two-step thermal ALD of Ru on Ru(0001), with a [RuCl2(CO)3]2 dose followed by a SiH(CH3)3 dose (doses: 10 Pa for 2 s then 100 Pa for 10 s, with 5 s purges) was studied in a mean-field microkinetic model on r2SCAN+rVV10//rev-vdW-DF2 (worse than guessing on published processes) (remark: this model missed its lab check; the model has no sink for the precursor's carbon, so any that stays limits growth; no growth of Ru, with solid C favoured; that may be false, as this functional puts deposition too far uphill), where its net number of Ru atoms deposited per unit area per cycle at 100 °C equals 0.00 atoms/nm², its net number of Ru atoms deposited per unit area per cycle at 200 °C equals 0.00 atoms/nm² and its net number of Ru atoms deposited per unit area per cycle at 300 °C equals 0.00 atoms/nm². thermal ALD of RuSi on Ru/Si-terminated CsCl-type RuSi(110) from Ru(acac)2(CO)2, then SiH3N(CH3)2 (doses: 10 Pa for 2 s then 100 Pa for 10 s, with 5 s purges, acac: acetylacetonate) was studied in a mean-field microkinetic model on r2SCAN+rVV10//rev-vdW-DF2 (worse than guessing on published processes) (remark: this model missed its lab check; the model has no sink for the precursor's carbon, so any that stays limits growth; saturation is unsure, as dense layers rebuild the surface; no growth of RuSi, with solid SiO2 favoured; that may be false, as this functional puts deposition too far uphill; not yet steady), where its net number of Ru atoms deposited per unit area per cycle at 400 °C equals 0.00 atoms/nm² and its net number of Si atoms deposited per unit area per cycle at 400 °C equals 0.0061 atoms/nm².